Calculated properties

Crystal	Space group	Case	Method	Remark	Result
ordered In$_{0.25}$Al$_{0.625}$Ga$_{0.125}$P$_{0.75}$Sb$_{0.25}$	Pm, No. 6	-	DFT (PBEsol)	-	hole effective mass (harmonic mean over directions) 0.219 m_0; E$_{mix}$ (ref. InAl$_3$P$_3$Sb and InGa$_3$P$_3$Sb, both R3m) -11.86 meV per atom
InSiTe$_3$	P-31m, No. 162	-	rev-vdW-DF2	doubtful: the gap is so narrow that the bands may be inverted	hole effective mass (harmonic mean over directions) 0.369 m_0
Hg3Mg6SeS5Te3	P31m	-	HSE06 hybrid DFT	-	hole effective mass (harmonic mean over directions) 0.272 m_0; E$_{mix}$ (ref. HgMg$_2$Se$_2$Te and HgMg$_2$S$_2$Te, both P3m1) -1.458 meV per atom
LiCdInTeSe2	P1	-	r2SCAN meta-GGA	-	hole effective mass (harmonic mean over directions) 0.384 m_0; G$_{VRH}$ 14.12 GPa; E$_{VRH}$ 37.22 GPa; E$_{mix}$ (ref. LiCdInSe$_3$ and LiCdInTe$_3$, both Cm) 1.345 meV per atom; Poisson's ratio from the Hill-averaged bulk and shear moduli 0.318; longitudinal wave velocity of the polycrystalline aggregate 3.278 km/s
diindium pentatelluride	C2/m, No. 12	-	rev-vdW-DF2	doubtful	hole effective mass (harmonic mean over directions) 0.266 m_0
ordered Cd$_{0.75}$Zn$_{0.25}$S$_{0.25}$Te$_{0.5}$Se$_{0.25}$	Pm, No. 6	-	r2SCAN meta-GGA	-	hole effective mass (harmonic mean over directions) 0.199 m_0; G$_{VRH}$ 16.76 GPa; E$_{VRH}$ 44.98 GPa; highest phonon frequency at q = 0 for the cell used in the calculation 250.1 cm-1; E$_{mix}$ (ref. Cd$_3$ZnSTe$_3$ and Cd$_3$ZnSSe$_3$, both Amm2) 19.37 meV per atom; Poisson's ratio from the Hill-averaged bulk and shear moduli 0.342
ordered GaSe$_{0.5}$S$_{0.5}$	R3m, No. 160	free-standing 2D crystal, 2 monolayers	rev-vdW-DF2	-	hole effective mass (harmonic mean over directions) 2.897 m_0
Cs2YbBr4	I4/mmm	-	r2SCAN meta-GGA	-	hole effective mass (harmonic mean over directions) 2.420 m_0; G$_{VRH}$ 8.08 GPa; E$_{VRH}$ 21.03 GPa; c$_{11}$ 41.92 GPa; c$_{12}$ 5.74 GPa; c$_{13}$ 7.63 GPa
Rb$_3$K$_2$CuAsP	R3m, No. 160	-	DFT (PBEsol)	doubtful	hole effective mass (harmonic mean over directions) 1.386 m_0
SnZrBr$_6$	C2/m, No. 12	-	r2SCAN+D3(BJ)	doubtful	hole effective mass (harmonic mean over directions) 0.434 m_0
K4AgAuBr10	P4mm	-	LAK	-	hole effective mass (harmonic mean over directions) 0.374 m_0
PbSnTe$_2$	Amm2, No. 38	free-standing 2D crystal, 2 monolayers	DFT-LDA	-	hole effective mass (harmonic mean over directions) 0.110 m_0
MgPbSSe	P-6m2	-	SCAN+rVV10	-	hole effective mass (harmonic mean over directions) 0.334 m_0
K$_4$CuAgSbBi	Cm, No. 8	-	DFT (PBEsol)	-	hole effective mass (harmonic mean over directions) 1.317 m_0; G$_{VRH}$ 8.88 GPa; E$_{VRH}$ 22.97 GPa; highest phonon frequency at q = 0 for the cell used in the calculation 224.4 cm-1; E$_{mix}$ (ref. K$_4$Cu$_2$SbBi and K$_4$Ag$_2$SbBi, both Amm2) 1.736 meV per atom; Poisson's ratio from the Hill-averaged bulk and shear moduli 0.293
SrMg2Sb2O8	P-3	-	HSE06 hybrid DFT	doubtful	hole effective mass (harmonic mean over directions) 6.411 m_0
AuAlGeSe$_4$	C2, No. 5	-	r2SCAN meta-GGA	doubtful	hole effective mass (harmonic mean over directions) 1.343 m_0